First-principles data

La3Co2Ga2 (Immm) was studied in r2SCAN + spin-orbit coupling, where its magnetic anisotropy constant K equals 0.17 MJ/m³ and its E_MAE equals 0.088 meV per magnetic atom. Within r2SCAN + spin-orbit coupling, NiRhCu (No. 11) is found to have a magnetic anisotropy constant K of 0.077 MJ/m³ and an E_MAE of 0.0087 meV per magnetic atom.